Within r²SCAN+rVV10, Li₆CaI₈ (lithium calcium iodide) [Fm-3m, #225] is found to have a V/N of 29 A^3/atom.